DFT results

When AlB3O6 [P6_3/m] is calculated with r²SCAN, the D_calc is 2.47 g/cm³, the decomposition energy ΔEd (compound minus competing phases) is 45 meV per atom and the E_coh per atom is 6.60 eV per atom.
Measurements on FeAsSe (P21/c) find a band gap of 0.6 eV (arsenopyrite type, ceramic, thermal gap, from resistivity at 600-900 K, resistivity vs temperature). When arsenopyrite-type FeAsSe is calculated with HSE06, the calculated electronic band gap is 1.16 eV.
We ran r2SCAN+U on a (110) slab of Ta2NiO6 [P4_2/mnm] and found that its surface formation energy is 1.09 J m-2.
We ran r2SCAN+rVV10 on Mn2LuPbTe8 [Amm2] and found that its E_f is -0.51 eV per atom.
We ran DD-RSH-CAM with spin-orbit coupling on chalcopyrite ZnSiSb2 and found that its calculated Eg^dir − Eg (DD-RSH-CAM) is 0.29 eV.
We ran r2SCAN+rVV10 on Pt3CaS4 [Pm-3n] and found that its bulk modulus B0 is 136 GPa.
When MgCu2GeTe4 [I-42m] (temperature: 300) is calculated with HSE06, the largest principal value of the lattice thermal conductivity tensor at room temperature (HSE06, phonon BTE) is 6.00 W/m·K, the κL,avg (300 K, isotopically pure, BTE, HSE06) is 5.75 W/m·K, the four-phonon scattering rate normalized to the total rate for heat-carrying phonons at room temperature (BTE at the HSE06 level) is 17.7 %, the phonon MFP at 50% of cumulative κL at room temperature from the HSE06 Boltzmann transport equation is 107.5 nm, the HSE06 lattice thermal conductivity in the a direction at room temperature from the phonon BTE is 6.00 W/m·K and the κph,b (300 K, HSE06 BTE) is 6.00 W/m·K.
We ran HSE06 on GeAsH [P3m1] and found that its calculated minimum direct band gap is 2.49 eV and its calculated E_gap with SO coupling is 2.10 eV.